Simulation summary

DFT (r2SCAN) gives an O atom (bonded to 1 Ga and 2 Zn; 3.40 Å from the defect) at an O vacancy holding one H (charge -1; as H on metal; the missing O was bonded to 1 In and 2 Ga; nearest metals Ga at 1.6 Å, Ga at 1.8 Å, In at 2.3 Å, Zn at 3.2 Å and Zn at 3.2 Å) in amorphous InGaZnO4 of low density (4.75 g/cm³) (remark: not checked against measurements; a learned potential made the glass; metals trap two of the electrons, and in HSE06 such forms are almost never as stable as charge +1; without the cell's charged background, about 0.2 eV higher per unit of positive charge; with the core hole its sign may differ) an O 1s XPS binding energy shift (initial-state approximation) referenced to the mean of all O sites in the defect-free film of 0.55 eV and a defect-induced initial-state shift in the O 1s binding energy of the same atom of -0.02 eV.